Calculated properties

When gaseous HfI(NMe2)3⁻ (doublet, anion of: tris(dimethylamido)iodohafnium) is calculated with ωB97X-D3(BJ) (remark: the ion is at best metastable), the largest N-Hf-N angle is 129 degrees.